Crystal	Case	Method	Remark	C_Q(¹⁷O) [MHz]	Electric field gradient asymmetry parameter
amorphous InGaZnO4 (cooled at 3 K/ps)	O atom (bonded to 1 In and 2 Ga; 3.71 Å from the defect) at interstitial H (charge -1; as H on metal; nearest metals Zn at 1.8 Å, In at 1.9 Å, Zn at 2.5 Å, In at 3.4 Å and Zn at 3.5 Å)	r²SCAN	such values missed their lab check; a learned potential made the glass; usually not the lowest form at this charge; includes a lasting rearrangement of the glass	4.10	0.47